Task: estimate the ωB97M-V//ωB97X-D3(BJ) result for the gas-phase dissociation TiCp(NH2)2⁺ → TiCp(NH2)⁺ + NH2 (remark: not checked against measurements).
Answer: fragmentation energy at 0 K 3.50 eV